Relaxed structures from a DFT study of these cases:
- the reaction Al(OH)2* + F* + H2O(g) → Al(OH)3* + HF(g) at a top Al atom (originally bonded to 6 F) on α-AlF3(01-12) at its sixfold site
- the reaction Al(OH)3* → Al vacancy + Al(OH)3(g) at a top Al atom (originally bonded to 6 F) on α-AlF3(01-12) at its sixfold site
- the reaction Al* + 3 F* → Al vacancy + AlF3(g) at a top Al atom (originally bonded to 6 F) on α-AlF3(01-12) at its sixfold site
- the reaction Al* + 3 F* + 3 H2O(g) → Al vacancy + Al(OH)3(g) + 3 HF(g) at a top Al atom (originally bonded to 6 F) on α-AlF3(01-12) at its sixfold site
- the vacancy left by removing a top Al atom (originally bonded to 6 F) and 3 F on α-AlF3(01-12) at its sixfold site
- the etch reaction AlF3(s) + 3 H2O(g) → Al(OH)3(g) + 3 HF(g) of bulk AlF3 (R-3c)
- a top Al atom (originally bonded to 6 F) carrying 2 OH (the surface has 2 F fewer) on α-AlF3(01-12) at its sixfold site
- a top Al atom (originally bonded to 6 F) carrying 3 OH (the surface has 3 F fewer) on α-AlF3(01-12) at its sixfold site

They can include metastable forms and reference structures, such as a clean host or a free molecule. Learned potentials proposed many of the starting structures, and made any amorphous part.

A slab (Al48F141H3O3), relaxed in r2SCAN+rVV10 with the first 56 atoms held:
195
Lattice="13.872 0 0 0.5614 13.8607 0 0 0 30" pbc="T T F"
F 6.68 0.451 6
F 13.616 0.451 6.001
F 3.353 3.916 6
F 10.285 3.914 6.001
F 6.958 7.379 6.001
F 13.898 7.383 6
F 3.633 10.847 6
F 10.57 10.849 6
F 1.965 0.369 7.363
F 8.901 0.369 7.363
F 3.991 1.794 7.396
F 10.927 1.794 7.397
F 5.574 3.834 7.363
F 12.509 3.834 7.362
F 0.663 5.26 7.395
F 7.6 5.259 7.396
F 2.246 7.3 7.363
F 9.181 7.299 7.362
F 4.272 8.725 7.396
F 11.207 8.725 7.395
F 5.854 10.765 7.363
F 12.791 10.765 7.363
F 0.944 12.19 7.396
F 7.88 12.19 7.396
Al 0.153 0.141 7.579
Al 7.089 0.141 7.579
Al 3.762 3.606 7.579
Al 10.697 3.606 7.58
Al 0.434 7.072 7.579
Al 7.37 7.071 7.579
Al 4.042 10.536 7.579
Al 10.978 10.537 7.579
Al 3.605 0.18 7.966
Al 10.541 0.18 7.967
Al 0.277 3.646 7.966
Al 7.214 3.645 7.967
Al 3.886 7.111 7.966
Al 10.822 7.111 7.965
Al 0.559 10.576 7.966
Al 7.494 10.576 7.966
F 6.93 1.913 8.076
F 13.866 1.913 8.076
F 2.002 3.298 8.083
F 8.938 3.297 8.086
F 3.603 5.378 8.076
F 10.539 5.378 8.075
F 5.611 6.763 8.085
F 12.546 6.763 8.082
F 7.211 8.843 8.075
F 14.147 8.843 8.077
F 2.283 10.227 8.084
F 9.219 10.228 8.083
F 3.883 12.308 8.076
F 10.819 12.308 8.077
F 5.891 13.693 8.084
F 12.827 13.693 8.084
F 4.14 3.346 9.424
F 11.075 3.349 9.44
F 0.802 6.805 9.425
F 7.744 6.799 9.419
F 4.411 10.275 9.422
F 11.353 10.258 9.422
F 1.116 13.733 9.414
F 8.014 13.76 9.468
F 3.326 0.6 9.627
F 10.221 0.626 9.598
F 6.917 4.049 9.623
F 13.831 4.079 9.61
F 3.563 7.532 9.615
F 10.515 7.512 9.625
F 7.169 11 9.608
F 14.096 11.012 9.604
F 12.418 0.604 10.812
F 7.869 8.936 10.847
F 11.519 12.4 10.837
F 0.683 2.025 10.877
F 7.621 2.008 10.941
F 2.131 4.079 10.86
F 9.079 4.051 10.911
F 4.267 5.49 10.899
F 5.722 7.531 10.88
F 12.66 7.526 10.894
F 0.928 8.95 10.86
F 2.394 10.998 10.86
F 9.342 10.985 10.859
F 4.553 12.415 10.903
F 5.477 0.604 10.979
F 11.203 5.471 10.966
Al 0.288 0.283 11.126
Al 3.881 3.745 11.143
Al 0.542 7.214 11.14
Al 7.477 7.205 11.135
Al 4.15 10.679 11.14
Al 11.084 10.673 11.139
Al 7.236 0.268 11.244
Al 10.823 3.722 11.17
Al 10.707 0.264 11.285
Al 0.424 3.757 11.335
Al 0.68 10.681 11.32
Al 7.621 10.664 11.333
Al 3.758 0.286 11.38
Al 7.353 3.738 11.366
Al 4.011 7.22 11.356
Al 10.947 7.215 11.374
F 10.469 2.006 11.624
F 3.482 2.051 11.617
F 5.592 3.427 11.612
F 12.551 3.409 11.609
F 7.096 5.509 11.594
F 14.032 5.517 11.615
F 2.254 6.899 11.617
F 9.196 6.895 11.622
F 3.752 8.982 11.609
F 10.701 8.981 11.626
F 5.861 10.344 11.598
F 12.802 10.355 11.607
F 7.388 12.413 11.617
F 14.313 12.445 11.599
F 2.552 13.824 11.616
F 9.55 13.771 11.606
F 13.835 0.759 12.869
F 10.527 4.071 12.941
F 3.552 4.207 12.879
F 7.166 7.663 12.87
F 14.105 7.694 12.884
F 3.8 11.131 12.878
F 10.768 11.182 12.876
F 7.042 0.682 12.986
F 8.02 10.312 13.022
F 1.062 10.363 13.034
F 11.829 13.837 12.981
F 4.094 0.011 13.105
F 0.836 3.516 13.053
F 7.734 3.524 13.076
F 4.376 6.973 13.086
F 11.335 6.98 13.105
F 9.281 0.789 14.212
F 1.283 12.525 14.211
F 8.199 12.463 14.215
F 12.659 4.117 14.333
F 5.975 11.035 14.296
F 12.89 11.127 14.332
F 4.249 2.159 14.44
F 5.698 4.13 14.408
F 7.845 5.629 14.432
F 9.315 7.577 14.449
Al 0.415 0.391 14.505
F 2.134 0.635 14.53
Al 3.968 3.89 14.53
F 0.912 5.66 14.458
Al 0.627 7.409 14.541
Al 7.562 7.357 14.528
F 2.362 7.622 14.451
F 4.501 9.098 14.474
F 11.47 9.139 14.472
Al 4.243 10.836 14.525
Al 10.914 3.869 14.621
Al 11.137 10.886 14.552
Al 10.93 0.335 14.695
Al 7.484 0.349 14.753
Al 0.812 10.847 14.806
Al 7.728 10.815 14.825
Al 0.546 3.904 14.866
Al 7.457 3.86 14.917
Al 4.137 7.34 14.937
Al 11.073 7.37 14.94
Al 3.968 0.397 14.96
F 0.205 2.082 15.041
F 5.724 0.069 15.073
F 7.212 2.095 15.082
O 11.309 2.115 15.068
F 2.326 3.584 15.106
F 9.26 3.604 15.114
F 3.815 5.543 15.122
F 5.929 7.037 15.103
F 12.886 7.088 15.131
F 7.418 9.005 15.099
F 0.481 9.081 15.143
F 2.586 10.534 15.106
F 9.52 10.473 15.092
F 10.823 5.542 15.161
F 4.152 12.453 15.179
O 10.965 12.552 15.329
O 13.252 13.838 15.285
H 12.204 2.105 15.443
H 10.107 12.702 15.803
H 13.335 13.013 15.807
F 8.799 13.793 16.234
F 14.286 11.502 16.32
F 7.389 11.224 16.399
F 3.665 0.824 16.539
F 14.022 4.201 16.458
F 7.15 4.298 16.494
F 3.827 7.723 16.525
F 10.789 7.766 16.529

A slab (Al48F141H3O3), relaxed in r2SCAN+rVV10 with the first 56 atoms held:
195
Lattice="13.872 0 0 0.5614 13.8607 0 0 0 30" pbc="T T F"
F 6.68 0.451 6
F 13.616 0.451 6.001
F 3.353 3.916 6
F 10.285 3.914 6.001
F 6.958 7.379 6.001
F 13.898 7.383 6
F 3.633 10.847 6
F 10.57 10.849 6
F 1.965 0.369 7.363
F 8.901 0.369 7.363
F 3.991 1.794 7.396
F 10.927 1.794 7.397
F 5.574 3.834 7.363
F 12.509 3.834 7.362
F 0.663 5.26 7.395
F 7.6 5.259 7.396
F 2.246 7.3 7.363
F 9.181 7.299 7.362
F 4.272 8.725 7.396
F 11.207 8.725 7.395
F 5.854 10.765 7.363
F 12.791 10.765 7.363
F 0.944 12.19 7.396
F 7.88 12.19 7.396
Al 0.153 0.141 7.579
Al 7.089 0.141 7.579
Al 3.762 3.606 7.579
Al 10.697 3.606 7.58
Al 0.434 7.072 7.579
Al 7.37 7.071 7.579
Al 4.042 10.536 7.579
Al 10.978 10.537 7.579
Al 3.605 0.18 7.966
Al 10.541 0.18 7.967
Al 0.277 3.646 7.966
Al 7.214 3.645 7.967
Al 3.886 7.111 7.966
Al 10.822 7.111 7.965
Al 0.559 10.576 7.966
Al 7.494 10.576 7.966
F 6.93 1.913 8.076
F 13.866 1.913 8.076
F 2.002 3.298 8.083
F 8.938 3.297 8.086
F 3.603 5.378 8.076
F 10.539 5.378 8.075
F 5.611 6.763 8.085
F 12.546 6.763 8.082
F 7.211 8.843 8.075
F 14.147 8.843 8.077
F 2.283 10.227 8.084
F 9.219 10.228 8.083
F 3.883 12.308 8.076
F 10.819 12.308 8.077
F 5.891 13.693 8.084
F 12.827 13.693 8.084
F 4.143 3.341 9.42
F 11.073 3.341 9.431
F 0.81 6.798 9.419
F 7.746 6.806 9.424
F 4.423 10.273 9.423
F 11.354 10.268 9.422
F 1.093 13.736 9.427
F 8.028 13.736 9.427
F 3.301 0.6 9.62
F 10.249 0.584 9.631
F 6.905 4.071 9.615
F 13.833 4.074 9.61
F 3.572 7.536 9.616
F 10.513 7.522 9.619
F 7.175 11.003 9.611
F 14.111 11.01 9.605
F 0.948 8.94 10.843
F 5.461 0.599 10.903
F 12.398 0.589 10.901
F 0.672 2.015 10.884
F 7.606 2.015 10.879
F 2.134 4.071 10.855
F 9.069 4.057 10.893
F 4.275 5.487 10.886
F 11.209 5.472 10.908
F 5.735 7.533 10.884
F 12.671 7.522 10.885
F 7.879 8.946 10.874
F 2.414 10.997 10.859
F 9.343 10.987 10.869
F 4.558 12.416 10.897
F 11.505 12.404 10.905
Al 0.274 0.272 11.148
Al 7.22 0.277 11.147
Al 3.881 3.746 11.136
Al 0.552 7.208 11.134
Al 7.488 7.208 11.141
Al 4.16 10.676 11.14
Al 11.097 10.668 11.14
Al 10.821 3.728 11.157
Al 0.421 3.749 11.333
Al 7.351 3.745 11.348
Al 0.698 10.667 11.321
Al 7.628 10.677 11.34
Al 3.746 0.285 11.363
Al 10.694 0.265 11.404
Al 4.021 7.216 11.352
Al 10.958 7.202 11.362
F 3.49 2.049 11.614
F 10.439 2.03 11.633
F 5.595 3.422 11.603
F 12.546 3.413 11.606
F 7.099 5.51 11.61
F 14.04 5.513 11.609
F 2.268 6.892 11.614
F 9.204 6.887 11.616
F 3.769 8.979 11.614
F 10.71 8.967 11.617
F 12.82 10.333 11.591
F 5.873 10.353 11.607
F 7.385 12.439 11.611
F 14.326 12.425 11.609
F 2.553 13.82 11.62
F 9.496 13.808 11.626
F 6.934 0.742 12.885
F 13.838 0.734 12.886
F 3.573 4.208 12.874
F 10.521 4.158 12.9
F 7.187 7.678 12.878
F 14.12 7.691 12.873
F 3.855 11.137 12.886
F 10.772 11.131 12.867
F 0.854 3.508 13.04
F 1.139 10.333 13.016
F 4.113 0.023 13.092
F 11.084 0.008 13.136
F 7.719 3.47 13.062
F 11.341 6.931 13.087
F 4.403 6.955 13.076
F 7.99 10.398 13.056
F 12.962 11.024 14.226
F 1.31 12.506 14.224
F 12.694 4.2 14.307
F 4.26 2.151 14.437
F 5.717 4.109 14.421
F 7.861 5.613 14.387
F 0.981 5.653 14.415
F 2.398 7.62 14.431
F 4.538 9.089 14.431
F 11.527 9.054 14.423
F 8.185 12.536 14.395
Al 0.391 0.372 14.527
Al 7.353 0.42 14.534
F 2.122 0.642 14.522
F 9.091 0.654 14.496
Al 3.979 3.89 14.526
Al 7.587 7.345 14.528
Al 0.659 7.387 14.525
F 9.335 7.556 14.46
Al 4.257 10.823 14.539
Al 11.209 10.785 14.506
F 6.006 11.038 14.461
Al 10.939 3.869 14.562
O 11.367 2.149 14.818
Al 0.831 10.819 14.788
Al 3.91 0.404 14.945
Al 0.562 3.915 14.85
Al 7.488 3.867 14.903
Al 4.162 7.338 14.919
Al 11.108 7.318 14.932
Al 7.785 10.783 14.893
F 0.21 2.101 15.017
F 9.553 10.378 15.016
F 5.711 0.083 15.087
Al 10.868 0.346 15.088
F 7.174 2.07 15.127
H 12.294 2.134 15.097
F 2.347 3.573 15.095
F 9.27 3.564 15.051
F 3.841 5.54 15.123
F 5.955 7.02 15.096
F 12.922 7.028 15.109
F 0.515 9.043 15.137
F 7.433 8.989 15.131
F 2.615 10.509 15.116
F 10.809 5.52 15.169
F 4.141 12.463 15.154
O 11.095 12.343 15.347
O 13.296 13.834 15.356
H 13.38 13.025 15.898
H 10.594 12.367 16.175
F 14.283 11.429 16.309
F 0.208 4.246 16.442
F 3.662 0.81 16.537
F 7.207 4.31 16.481
F 3.873 7.747 16.505
F 10.843 7.758 16.513
F 7.589 11.231 16.485
F 10.368 0.553 16.691

A slab (Al48F141H3O3), relaxed in r2SCAN+rVV10 with the first 56 atoms held:
195
Lattice="13.872 0 0 0.5614 13.8607 0 0 0 30" pbc="T T F"
F 6.68 0.451 6
F 13.616 0.451 6.001
F 3.353 3.916 6
F 10.285 3.914 6.001
F 6.958 7.379 6.001
F 13.898 7.383 6
F 3.633 10.847 6
F 10.57 10.849 6
F 1.965 0.369 7.363
F 8.901 0.369 7.363
F 3.991 1.794 7.396
F 10.927 1.794 7.397
F 5.574 3.834 7.363
F 12.509 3.834 7.362
F 0.663 5.26 7.395
F 7.6 5.259 7.396
F 2.246 7.3 7.363
F 9.181 7.299 7.362
F 4.272 8.725 7.396
F 11.207 8.725 7.395
F 5.854 10.765 7.363
F 12.791 10.765 7.363
F 0.944 12.19 7.396
F 7.88 12.19 7.396
Al 0.153 0.141 7.579
Al 7.089 0.141 7.579
Al 3.762 3.606 7.579
Al 10.697 3.606 7.58
Al 0.434 7.072 7.579
Al 7.37 7.071 7.579
Al 4.042 10.536 7.579
Al 10.978 10.537 7.579
Al 3.605 0.18 7.966
Al 10.541 0.18 7.967
Al 0.277 3.646 7.966
Al 7.214 3.645 7.967
Al 3.886 7.111 7.966
Al 10.822 7.111 7.965
Al 0.559 10.576 7.966
Al 7.494 10.576 7.966
F 6.93 1.913 8.076
F 13.866 1.913 8.076
F 2.002 3.298 8.083
F 8.938 3.297 8.086
F 3.603 5.378 8.076
F 10.539 5.378 8.075
F 5.611 6.763 8.085
F 12.546 6.763 8.082
F 7.211 8.843 8.075
F 14.147 8.843 8.077
F 2.283 10.227 8.084
F 9.219 10.228 8.083
F 3.883 12.308 8.076
F 10.819 12.308 8.077
F 5.891 13.693 8.084
F 12.827 13.693 8.084
F 4.141 3.343 9.422
F 11.072 3.361 9.44
F 0.81 6.794 9.42
F 7.751 6.811 9.425
F 4.429 10.269 9.42
F 11.358 10.263 9.424
F 1.08 13.74 9.445
F 8.013 13.755 9.425
F 3.269 0.6 9.616
F 10.244 0.599 9.61
F 6.913 4.073 9.617
F 13.833 4.057 9.616
F 3.574 7.537 9.616
F 10.521 7.504 9.63
F 7.177 11.002 9.605
F 14.118 11.004 9.611
F 5.436 0.618 10.831
F 0.954 8.932 10.849
F 12.391 0.574 10.935
F 0.661 2 10.925
F 7.607 2.028 10.913
F 2.126 4.06 10.859
F 9.076 4.075 10.912
F 4.274 5.49 10.885
F 5.738 7.547 10.883
F 12.67 7.515 10.89
F 7.892 8.955 10.854
F 2.422 10.993 10.851
F 9.36 11 10.878
F 4.559 12.418 10.883
F 11.514 12.401 10.88
F 11.201 5.466 10.997
Al 3.878 3.748 11.138
Al 0.556 7.201 11.135
Al 7.491 7.225 11.142
Al 4.171 10.678 11.134
Al 11.111 10.669 11.143
Al 0.272 0.259 11.178
Al 7.176 0.289 11.163
Al 10.816 3.717 11.177
Al 10.657 0.258 11.341
Al 0.418 3.74 11.346
Al 0.716 10.657 11.332
Al 7.637 10.685 11.325
Al 3.748 0.289 11.354
Al 7.35 3.762 11.355
Al 4.027 7.219 11.353
Al 10.96 7.214 11.38
F 9.467 13.764 11.549
F 10.43 2.011 11.586
F 3.488 2.052 11.617
F 5.592 3.438 11.609
F 12.542 3.406 11.616
F 7.093 5.535 11.602
F 14.04 5.505 11.61
F 2.273 6.888 11.616
F 9.205 6.906 11.634
F 3.771 8.981 11.616
F 10.716 8.98 11.627
F 5.883 10.344 11.606
F 12.833 10.33 11.598
F 7.347 12.433 11.576
F 14.333 12.411 11.629
F 2.556 13.816 11.64
F 6.78 0.736 12.869
F 13.835 0.687 12.946
F 3.543 4.221 12.872
F 7.197 7.722 12.884
F 14.118 7.678 12.871
F 3.862 11.155 12.872
F 10.832 11.16 12.887
F 10.526 4.009 12.966
F 1.178 10.332 13.025
F 8.051 10.374 13.026
F 4.163 0.03 13.073
F 11.004 0.007 13.096
F 0.825 3.497 13.061
F 7.742 3.566 13.065
F 4.43 6.951 13.074
F 11.353 6.989 13.113
F 8.973 1.118 13.754
F 8.208 12.592 14.097
F 13.033 10.996 14.239
F 5.705 4.218 14.325
F 1.336 12.492 14.292
F 12.635 3.923 14.418
F 0.899 5.611 14.402
F 7.869 5.692 14.428
F 2.405 7.551 14.402
F 4.56 9.101 14.385
F 6.044 11.051 14.395
Al 7.393 0.499 14.549
F 2.215 0.633 14.459
F 4.303 2.19 14.452
Al 3.989 3.924 14.517
Al 0.662 7.355 14.517
Al 7.61 7.437 14.541
F 9.36 7.603 14.467
Al 4.297 10.837 14.513
Al 11.293 10.884 14.541
Al 0.505 0.367 14.573
F 11.49 9.123 14.564
Al 10.889 3.763 14.65
Al 10.208 0.368 14.769
Al 0.895 10.786 14.831
Al 7.832 10.922 14.799
Al 3.989 0.413 14.931
Al 0.564 3.862 14.891
Al 7.433 3.943 14.885
Al 4.175 7.361 14.909
F 7.073 2.181 15.042
Al 11.111 7.315 14.959
F 5.758 0.08 15.111
O 11.119 1.943 15.1
F 0.335 2.074 15.081
F 2.367 3.609 15.11
F 9.216 3.595 15.143
F 10.848 5.473 15.125
F 12.916 7.049 15.123
F 5.984 7.125 15.125
F 0.571 9.001 15.125
F 7.536 9.105 15.143
F 2.676 10.5 15.123
F 9.628 10.662 15.054
F 4.194 12.466 15.142
F 3.868 5.567 15.151
O 11.4 12.564 15.307
H 12.027 1.741 15.384
F 13.001 0.06 15.53
H 12.328 12.708 15.593
O 8.714 0.226 15.841
F 14.323 11.265 16.371
F 7.637 11.514 16.355
F 3.682 0.807 16.519
F 0.214 4.267 16.469
F 7.096 4.363 16.463
F 3.86 7.812 16.479
H 9.159 13.384 16.492
F 10.809 7.638 16.561

A slab (Al48F141H3O3), relaxed in r2SCAN+rVV10 with the first 56 atoms held:
195
Lattice="13.872 0 0 0.5614 13.8607 0 0 0 30" pbc="T T F"
F 6.68 0.451 6
F 13.616 0.451 6.001
F 3.353 3.916 6
F 10.285 3.914 6.001
F 6.958 7.379 6.001
F 13.898 7.383 6
F 3.633 10.847 6
F 10.57 10.849 6
F 1.965 0.369 7.363
F 8.901 0.369 7.363
F 3.991 1.794 7.396
F 10.927 1.794 7.397
F 5.574 3.834 7.363
F 12.509 3.834 7.362
F 0.663 5.26 7.395
F 7.6 5.259 7.396
F 2.246 7.3 7.363
F 9.181 7.299 7.362
F 4.272 8.725 7.396
F 11.207 8.725 7.395
F 5.854 10.765 7.363
F 12.791 10.765 7.363
F 0.944 12.19 7.396
F 7.88 12.19 7.396
Al 0.153 0.141 7.579
Al 7.089 0.141 7.579
Al 3.762 3.606 7.579
Al 10.697 3.606 7.58
Al 0.434 7.072 7.579
Al 7.37 7.071 7.579
Al 4.042 10.536 7.579
Al 10.978 10.537 7.579
Al 3.605 0.18 7.966
Al 10.541 0.18 7.967
Al 0.277 3.646 7.966
Al 7.214 3.645 7.967
Al 3.886 7.111 7.966
Al 10.822 7.111 7.965
Al 0.559 10.576 7.966
Al 7.494 10.576 7.966
F 6.93 1.913 8.076
F 13.866 1.913 8.076
F 2.002 3.298 8.083
F 8.938 3.297 8.086
F 3.603 5.378 8.076
F 10.539 5.378 8.075
F 5.611 6.763 8.085
F 12.546 6.763 8.082
F 7.211 8.843 8.075
F 14.147 8.843 8.077
F 2.283 10.227 8.084
F 9.219 10.228 8.083
F 3.883 12.308 8.076
F 10.819 12.308 8.077
F 5.891 13.693 8.084
F 12.827 13.693 8.084
F 4.14 3.346 9.424
F 11.071 3.354 9.443
F 0.802 6.804 9.425
F 7.744 6.8 9.42
F 4.413 10.273 9.422
F 11.353 10.259 9.424
F 1.116 13.731 9.415
F 8.016 13.759 9.464
F 3.325 0.6 9.626
F 10.222 0.627 9.596
F 6.917 4.052 9.622
F 13.829 4.077 9.61
F 3.563 7.531 9.616
F 10.514 7.505 9.628
F 7.172 11.002 9.608
F 14.096 11.012 9.604
F 12.42 0.606 10.809
F 7.871 8.939 10.844
F 11.523 12.401 10.845
F 0.684 2.023 10.87
F 7.621 2.011 10.94
F 2.128 4.077 10.855
F 9.078 4.056 10.915
F 4.265 5.489 10.9
F 5.721 7.532 10.88
F 12.657 7.521 10.893
F 0.926 8.95 10.858
F 2.396 10.997 10.857
F 9.345 10.987 10.862
F 4.556 12.414 10.901
F 5.478 0.605 10.965
F 11.196 5.468 10.992
Al 0.292 0.283 11.129
Al 3.877 3.745 11.142
Al 0.54 7.212 11.14
Al 7.475 7.21 11.135
Al 4.151 10.679 11.139
Al 11.086 10.673 11.141
Al 7.235 0.269 11.238
Al 10.818 3.72 11.178
Al 10.709 0.266 11.279
Al 0.423 3.753 11.337
Al 0.682 10.681 11.32
Al 7.622 10.665 11.335
Al 3.762 0.285 11.378
Al 7.35 3.742 11.363
Al 4.01 7.218 11.358
Al 10.945 7.216 11.379
F 3.485 2.05 11.618
F 10.462 2.004 11.618
F 5.59 3.43 11.612
F 12.546 3.407 11.607
F 7.094 5.514 11.596
F 14.03 5.514 11.613
F 2.253 6.9 11.618
F 9.193 6.901 11.628
F 3.753 8.981 11.61
F 10.702 8.982 11.628
F 5.863 10.343 11.599
F 12.803 10.355 11.608
F 7.389 12.414 11.617
F 14.314 12.446 11.6
F 2.558 13.822 11.616
F 9.55 13.769 11.594
F 13.847 0.765 12.871
F 3.533 4.205 12.877
F 7.163 7.683 12.869
F 14.099 7.697 12.88
F 3.803 11.133 12.876
F 10.769 11.181 12.881
F 11.297 0.01 12.976
F 7.025 0.681 12.977
F 0.831 3.494 13.049
F 10.51 4.03 12.967
F 8.022 10.314 13.025
F 1.071 10.367 13.031
F 4.116 0.012 13.101
F 7.743 3.53 13.072
F 4.376 6.966 13.087
F 11.333 6.984 13.111
F 9.264 0.674 14.14
F 1.278 12.526 14.224
F 8.185 12.46 14.23
F 12.625 3.929 14.324
F 5.976 11.012 14.304
F 12.89 11.11 14.321
F 5.678 4.117 14.351
F 0.849 5.631 14.404
F 7.796 5.642 14.404
Al 0.419 0.404 14.516
F 2.152 0.608 14.513
F 4.234 2.16 14.46
Al 3.947 3.889 14.527
Al 0.621 7.386 14.533
Al 7.553 7.37 14.525
F 9.312 7.547 14.466
F 2.355 7.574 14.456
F 4.481 9.089 14.461
F 11.463 9.127 14.482
Al 4.24 10.829 14.522
Al 11.142 10.87 14.553
Al 7.49 0.348 14.736
Al 10.947 0.302 14.692
Al 10.905 3.848 14.65
Al 0.812 10.842 14.806
Al 7.727 10.813 14.833
Al 0.52 3.861 14.878
Al 7.413 3.889 14.896
Al 4.131 7.335 14.941
Al 11.079 7.36 14.95
Al 3.968 0.39 14.961
F 5.736 0.094 15.082
F 0.264 2.065 15.079
F 7.268 2.109 15.064
F 2.314 3.602 15.117
F 3.832 5.536 15.135
F 5.923 7.059 15.113
F 12.887 7.102 15.147
F 7.428 9.009 15.113
F 0.498 9.069 15.127
F 2.587 10.539 15.112
F 9.521 10.472 15.093
F 9.22 3.746 15.174
F 10.9 5.528 15.16
F 4.172 12.445 15.174
O 10.998 2.085 15.278
O 10.982 12.529 15.343
O 13.245 13.842 15.257
H 10.124 12.675 15.811
H 13.326 13.021 15.785
H 10.236 2.091 15.883
F 8.27 -0.001 16.23
F 14.27 11.484 16.32
F 13.996 4.282 16.44
F 7.396 11.241 16.404
F 3.666 0.79 16.546
F 7.053 4.308 16.469
F 3.82 7.731 16.526
F 10.783 7.741 16.54
